gaseous Rh(NH2)F5 by r²SCAN-D4//ωB97X-D3(BJ) (remark: spin-contaminated) → energy of the quartet relative to the doublet 7.1 kJ/mol